First-principles data

With r2SCAN, we obtain for BaLu₂O₄ [No. 63] a root-mean-square displacement of barium atoms along a at 298 K of 0.069 Å, an rms displacement of Ba along the b axis at 298 K of 0.085 Å, an rms displacement of Ba along c at 298 K of 0.080 Å, a root-mean-square displacement of lutetium atoms along a at 298 K of 0.069 Å, an rms displacement of Lu along the b axis at 298 K of 0.068 Å and an rms displacement of Lu along c at 298 K of 0.066 Å.

With r2SCAN, we obtain for BeIn₂S₄ [No. 121] (T = 600 K) a 100 × F_cubic/F_harmonic at classical thermal displacements of 25, a four-phonon share of heat-carrying phonon scattering in per cent of 15 and a wave-like tunneling share of κL in percent of 2.